DFT results

When Zr₂TiVSi₄ in Pmm2 is calculated with LDA, the V/N is 15.6 Å³ per atom.